{"formula": "Li5Bi", "sg": "R32", "case": "(10-10) surface, 4.5 Å film", "xc": "DFT-PBE", "specific surface energy [J m⁻²]": 0.45}